DFT-LDA predicts that the ordered Sn0.5Ge0.5O2 (001) surface (space group P21/c) (5.1 Å slab) (remark: doubtful: it includes the strain energy of another functional's geometry) has a surface energy of 1.70 J/m².